* the gas-phase dissociative ionization e⁻ + WF6(NMe3) → WF6⁺ + NMe3 + 2 e⁻: r²SCAN-D4//ωB97X-D3(BJ) (remark: not checked against measurements) minimum energy thermochemically required for the reaction at 0 K 14.22 eV
* C on Si's site with added H near the interface of SiO2 on the polar faces of 4H-SiC, 3.2 Å into the 4H-SiC from interface 1, the Si face, (0001), of 4H-SiC against SiO2: HSE06 (remark: one site in one model) total spin magnetization in charge state -1 0.00 μB